Simulation summary

PET-OMat-S (machine-learned potential) gives tetragonal Fe$_{3}$Co$_{2}$ [I4/mmm, no. 139] an elastic constant C44 of 119.8 GPa. SevenNet-0 (machine-learned potential) gives hexagonal VTa$_{2}$N$_{3}$ [P-6m2, no. 187] an elastic constant C44 of 73.34 GPa, a Poisson's ratio (Hill average) of 0.335, a longitudinal speed of sound in a polycrystal of 6.370 km/s, a transverse speed of sound in a polycrystal of 3.171 km/s and an elastic Debye temperature of 484.2 K. SevenNet-0 (machine-learned potential) predicts that AlFe3O6 [R3] has an elastic constant C44 of 74.18 GPa, a Poisson's ratio (Hill average) of 0.295, a longitudinal speed of sound in a polycrystal of 7.506 km/s, a transverse speed of sound in a polycrystal of 4.049 km/s and an elastic Debye temperature of 621.7 K. SevenNet-0 (machine-learned potential) gives tetragonal ZrGeO$_{4}$ (zirconium germanate) [I-4m2, no. 119] an elastic constant C44 of 43.14 GPa, a Poisson's ratio (Hill average) of 0.365, a longitudinal speed of sound in a polycrystal of 6.855 km/s, a transverse speed of sound in a polycrystal of 3.156 km/s and an elastic Debye temperature of 450.1 K. PET-MAD-S 1.6 (machine-learned potential) predicts that rhombohedral Hf$_{2}$Ti$_{2}$CN$_{3}$ [R-3m, no. 166] has an elastic constant C44 of 188.4 GPa, a Poisson's ratio (Hill average) of 0.220, a longitudinal speed of sound in a polycrystal of 6.879 km/s, a transverse speed of sound in a polycrystal of 4.120 km/s and an elastic Debye temperature of 613.6 K. SevenNet-l3i5 (machine-learned potential) gives tetragonal Mg$_{5}$S$_{4}$Te [I4/m, no. 87] an elastic constant C44 of 38.31 GPa, a Poisson's ratio (Hill average) of 0.260, a longitudinal speed of sound in a polycrystal of 5.999 km/s, a transverse speed of sound in a polycrystal of 3.415 km/s and an elastic Debye temperature of 419.7 K. MACE-MPA-0 (machine-learned potential) gives rhombohedral Sc$_{2}$GaAlO$_{6}$ [R3, no. 146] an elastic constant C44 of 83.15 GPa. PET-OMat-S (machine-learned potential) gives trigonal Hg$_{3}$S$_{2}$Te [P3m1, no. 156] (same cell size and shape as Cd$_{3}$S$_{2}$Te) an elastic constant C44 of 8.33 GPa, a Poisson's ratio (Hill average) of 0.387, a longitudinal speed of sound in a polycrystal of 2.890 km/s, a transverse speed of sound in a polycrystal of 1.242 km/s and an elastic Debye temperature of 135.5 K. SevenNet-0 (machine-learned potential) predicts that trigonal TiTaNbC$_{3}$ [P-3m1, no. 164] (P-3m1 atomic arrangement with 33% mixed pairs) has an elastic constant C44 of 165.2 GPa, a Poisson's ratio (Hill average) of 0.296, a longitudinal speed of sound in a polycrystal of 7.096 km/s, a transverse speed of sound in a polycrystal of 3.817 km/s and an elastic Debye temperature of 571.0 K. PET-OMat-S (machine-learned potential) gives hexagonal TaNbCo$_{4}$ [P-6m2, no. 187] an elastic constant C44 of 76.29 GPa. Measurements on Al (Fm-3m) find a C44 of 28.34 GPa (single crystal, 298 K). SCAN gives Al [Fm-3m] an elastic constant C44 of 21.61 GPa. EAM (force field) predicts that rhombohedral Zr$_{2}$Ti$_{3}$ [R-3m, no. 166] has an elastic constant C44 of 21.41 GPa. SevenNet-0 (machine-learned potential) predicts that hexagonal Ba$_{2}$ZnS$_{3}$ [P-6, no. 174] has an elastic constant C44 of 6.77 GPa, a Poisson's ratio (Hill average) of 0.344, a longitudinal speed of sound in a polycrystal of 3.374 km/s, a transverse speed of sound in a polycrystal of 1.645 km/s and an elastic Debye temperature of 164.1 K. PET-OMat-S (machine-learned potential) gives tetragonal TiNb$_{5}$CN$_{5}$ [P4mm, no. 99] an elastic constant C44 of 48.56 GPa. SevenNet-l3i5 (machine-learned potential) gives trigonal NiCuAl$_{3}$ [P-3m1, no. 164] an elastic constant C44 of 41.57 GPa, a Poisson's ratio (Hill average) of 0.332, a longitudinal speed of sound in a polycrystal of 6.440 km/s, a transverse speed of sound in a polycrystal of 3.231 km/s and an elastic Debye temperature of 444.0 K. SevenNet-0 (machine-learned potential) gives hexagonal AuAlSe$_{2}$ [P6$_{3}$/mmc, no. 194] an elastic constant C44 of 5.71 GPa, a Poisson's ratio (Hill average) of 0.361, a longitudinal speed of sound in a polycrystal of 3.535 km/s, a transverse speed of sound in a polycrystal of 1.650 km/s and an elastic Debye temperature of 191.7 K. DFT (PBE) gives trigonal PbCd$_{2}$Se$_{3}$ [P-3m1, no. 164] an elastic constant C44 of 27.27 GPa, a Poisson's ratio (Hill average) of 0.307, a longitudinal speed of sound in a polycrystal of 3.498 km/s, a transverse speed of sound in a polycrystal of 1.847 km/s and an elastic Debye temperature of 208.4 K. PET-OMat-S (machine-learned potential) predicts that trigonal Al$_{2}$B$_{2}$N$_{3}$P [P3m1, no. 156] has an elastic constant C44 of 46.99 GPa. Experiment gives NbC (Fm-3m) a C44 of 150 GPa (rock salt, single crystal). DFT (PBE) predicts that rocksalt niobium monocarbide [Fm-3m, no. 225] has an elastic constant C44 of 165.6 GPa. rigid-ion Morse (force field) predicts that tetragonal BaSr$_{2}$Ge$_{3}$O$_{9}$ [P4/mmm, no. 123] has an elastic constant C44 of 156.7 GPa, a Poisson's ratio (Hill average) of 0.275, a longitudinal speed of sound in a polycrystal of 7.174 km/s, a transverse speed of sound in a polycrystal of 3.998 km/s and an elastic Debye temperature of 587.4 K. DFT (PBE) predicts that cubic PtZn$_{2}$ [Fm-3m, no. 225] has an elastic constant C44 of 14.62 GPa, a Poisson's ratio (Hill average) of 0.442 and a longitudinal speed of sound in a polycrystal of 3.456 km/s. PET-OMat-S (machine-learned potential) predicts that VZrRuN3 [P-6] has an elastic constant C44 of 74.86 GPa. PET-OMat-S+D3(BJ) (machine-learned potential) predicts that rhombohedral In$_{2}$Ga$_{3}$N$_{5}$ [R3m, no. 160] has an elastic constant C44 of 67.71 GPa, a Poisson's ratio (Hill average) of 0.274, a Vickers hardness (empirical estimate) of 11.92 GPa, a longitudinal speed of sound in a polycrystal of 6.287 km/s, a transverse speed of sound in a polycrystal of 3.509 km/s and an elastic Debye temperature of 492.4 K. MACE-MPA-0 (machine-learned potential) predicts that rhombohedral Ir$_{3}$Pb$_{2}$Se$_{2}$ [R-3m, no. 166] (remark: doubtful: it relaxed to a cell whose proportions differ from the given one's by over 8%) has an elastic constant C44 of 21.63 GPa, a Poisson's ratio (Hill average) of 0.332, a longitudinal speed of sound in a polycrystal of 2.906 km/s, a transverse speed of sound in a polycrystal of 1.456 km/s and an elastic Debye temperature of 176.3 K.